crystal & space group & case & method & remark & result \\
\hline
TaCuGe$_{2}$ & P4/nmm & neutral B interstitial defect (B$_\text{i}$), 32-site supercell, all Δμ = 0 relative to the elemental phases & GGA-PBEsol & - & formation energy 2.31 eV \\
CsHgBrCl$_{2}$ & P2$_{1}$/m & - & HSE12 & - & calculated band gap 4.25 eV \\
Al$_{2}$AsSb & R-3m & - & HSE & doubtful: it includes the strain energy of another functional's geometry & formation energy -0.13 eV/atom \\
Sr2SbBr & I41/amd & (101) surface, 11.6 Å film & HSE & - & calculated smallest direct gap 1.909 eV \\